layered perovskite MoO₄Sr₂ | PBEsol | ΔE_f: -2.6 eV per atom
O₇PbTi₃ (space group P2₁/m, #11), -3% axial strain in the [010] direction | PBEsol | energy difference ΔE with respect to the unstrained lattice: 7.584 meV per atom | uniaxial stress (tension positive): -6.522 GPa
GaNiPtRh (space group F4̄3m, #216), (110)-plane biaxial strain: +2.25%, cell clamped out of plane | PBEsol | mean nearest-neighbor separation: 2.592 Å | minimum distance from Rh to its nearest neighbors: 2.590 Å | longest Rh–neighbour distance in the first coordination sphere: 2.638 Å
Au₃Mg₅ (space group Cmmm, #65) | HSE12s | N(E) within ~0.2 eV of E_F: 0.240 states/eV per atom